Pd2AuCu3Sn6 (R3) was studied in WC (remark: doubtful: it includes the strain energy of another functional's geometry), where its energy relative to the composition-weighted average of AuCuSn2 and PdCuSn2 in their R3 forms equals -13.83 meV per atom.